InNaO in F4̄3m; PBE; ρ: 4.439 g/cm3; mean distance to the closest neighbouring atom: 2.654 Å; lattice parameter a: 6.128 Å; average distance from the In site to its 4 nearest neighbors: 2.654 Å
Al₂BiLaO₆ in I4̄2m; PBE; ρ: 7.461 g/cm3; mean distance to the closest neighbouring atom: 2.037 Å; lattice parameter a: 5.371 Å; cell length c: 7.683 Å; average distance from the Bi site to its 4 nearest neighbors: 2.474 Å
TiLiO₃ in P4mm; r2SCAN; ρ: 2.955 g/cm3; mean distance to the closest neighbouring atom: 1.920 Å; lattice parameter a: 3.867 Å; cell length c: 3.863 Å; average distance from the Li site to its 8 nearest neighbors: 2.445 Å
H₂InFeO₄ in Pm; PBE (remark: not the ground state); ρ: 5.125 g/cm3; mean distance to the closest neighbouring atom: 1.431 Å; lattice parameter a: 4.602 Å; length of lattice vector b: 3.193 Å; cell length c: 5.219 Å; lattice parameter β (conventional cell): 90.09 deg
AlB₅N₅As in Cm; PBE+D3(BJ); ρ: 2.546 g/cm3; mean distance to the closest neighbouring atom: 1.535 Å; lattice parameter a: 13.12 Å; length of lattice vector b: 2.527 Å; cell length c: 10.93 Å; lattice parameter β (conventional cell): 125.6 deg
Sc2AlGa2N5 in R3m; r2SCAN; ρ: 5.415 g/cm3; mean distance to the closest neighbouring atom: 2.134 Å; lattice parameter a: 3.063 Å; cell length c: 36.94 Å; average distance from the Al site to its 6 nearest neighbors: 2.098 Å
NbYO₄ in P4̄m2; PBEsol; ρ: 6.037 g/cm3; mean distance to the closest neighbouring atom: 2.088 Å; lattice parameter a: 3.555 Å; cell length c: 5.349 Å; average distance from the Y site to its 4 nearest neighbors: 2.164 Å [expt.: NbYO4 (β-fergusonite, C2/c): density = 5.57 g/cm³ (calculated from cell)]
ordered Hf₀.₂₅Zr₀.₇₅C in P4̄3m; PBE; ρ: 6.357 g/cm3; mean distance to the closest neighbouring atom: 2.193 Å; lattice parameter a: 5.074 Å; average distance from the Zr site to its 4 nearest neighbors: 2.200 Å
RuGe in P6₃/mmc, started as NiAs type; PBEsol; ρ: 9.538 g/cm3; mean distance to the closest neighbouring atom: 2.476 Å; lattice parameter a: 3.410 Å; cell length c: 6.007 Å; shortest distance between ruthenium and a neighbouring atom: 2.476 Å
Mg₃HgS₃Se in P3m1; PBE; ρ: 3.732 g/cm3; mean distance to the closest neighbouring atom: 2.501 Å; lattice parameter a: 4.138 Å; cell length c: 13.46 Å; average distance from the Mg site to its 4 nearest neighbors: 2.518 Å
ScCuNF in P3m1; r2SCAN; ρ: 3.990 g/cm3; mean distance to the closest neighbouring atom: 1.952 Å; lattice parameter a: 3.478 Å; cell length c: 5.623 Å; average distance from the Sc site to its 4 nearest neighbors: 2.055 Å
TaBiSe₄ in P2/m; PBE+D3(BJ); ρ: 7.738 g/cm3; mean distance to the closest neighbouring atom: 2.641 Å; lattice parameter a: 5.829 Å; length of lattice vector b: 3.733 Å; cell length c: 6.967 Å; lattice parameter β (conventional cell): 92.46 deg
Lu₃C₂I in P3̄m1; PBE; ρ: 9.585 g/cm3; mean distance to the closest neighbouring atom: 2.549 Å; lattice parameter a: 3.644 Å; cell length c: 10.18 Å; average Lu-site bond length (first coordination sphere): 2.479 Å
β-HgS in F4̄3m; r2SCAN; ρ: 7.333 g/cm3; mean distance to the closest neighbouring atom: 2.577 Å; lattice parameter a: 5.951 Å; average distance from the Hg site to its 4 nearest neighbors: 2.577 Å [expt.: density = 7.7 g/cm³ (zincblende, 300 K), a = 5.852 Å (sphalerite, 298 K)]
La2TiMnO6 in P4/mmm; PBE; ρ: 6.549 g/cm3; mean distance to the closest neighbouring atom: 2.106 Å; lattice parameter a: 3.942 Å; cell length c: 7.775 Å; average distance from the Mn site to its 6 nearest neighbors: 1.960 Å
NiFeO₂ in P2/m; PBE; ρ: 6.325 g/cm3; mean distance to the closest neighbouring atom: 2.090 Å; lattice parameter a: 3.140 Å; length of lattice vector b: 2.931 Å; cell length c: 4.180 Å; lattice parameter β (conventional cell): 91.03 deg
Ru₂SrBaO₆ in Pmma, Pmma order with 67% unlike pairs; PBEsol; ρ: 7.099 g/cm3; mean distance to the closest neighbouring atom: 2.097 Å; lattice parameter a: 7.876 Å; length of lattice vector b: 5.555 Å; cell length c: 5.593 Å
Sn in C2/m, at 0.5 GPa; PBE; ρ: 7.021 g/cm3 [expt.: Sn (body-centred tetragonal, I41/amd) at ambient pressure: density = 7.28 g/cm³]
ZrO₂ in C2/m; PBE; ρ: 4.517 g/cm3; mean distance to the closest neighbouring atom: 2.016 Å; lattice parameter a: 13.33 Å; length of lattice vector b: 4.007 Å; cell length c: 7.101 Å; lattice parameter β (conventional cell): 107.1 deg [expt.: ZrO2 (phase not stated): density = 6.1 g/cm³ (structural zirconia ceramic)]
YPt2Ga2 in I4/mmm; PBE; ρ: 11.16 g/cm3; mean distance to the closest neighbouring atom: 2.634 Å; lattice parameter a: 4.137 Å; cell length c: 10.75 Å; average distance from the Ga site to its 5 nearest neighbors: 2.516 Å
Sn₅HfN₈ in I4̄; r2SCAN; ρ: 6.929 g/cm3; mean distance to the closest neighbouring atom: 2.047 Å; lattice parameter a: 7.499 Å; cell length c: 7.536 Å; average distance from the Sn site to its 4 nearest neighbors: 2.054 Å
rock-salt LiCl in Fm-3m; r2SCAN; ρ: 2.134 g/cm3; mean distance to the closest neighbouring atom: 2.546 Å; lattice parameter a: 5.091 Å; average distance from the Li site to its 6 nearest neighbors: 2.546 Å [expt.: density = 2.074 g/cm³ (NaCl structure), a = 5.14 Å (NaCl structure, 298 K)]
inverse perovskite InSc₃N, -1.5% biaxial strain in the (001) plane; PBEsol; ρ: 5.201 g/cm3; mean distance to the closest neighbouring atom: 2.365 Å; shortest bond length from In to its first coordination sphere: 3.076 Å; longest center-to-vertex distance in the In coordination polyhedron: 3.111 Å; ε⊥ (normal to the (001) plane): 0.734 %
Cu2TiSnO6 in R3; PBEsol; ρ: 6.069 g/cm3; mean distance to the closest neighbouring atom: 1.965 Å; lattice parameter a: 5.173 Å; cell length c: 13.80 Å; average distance from the Cu site to its 6 nearest neighbors: 2.094 Å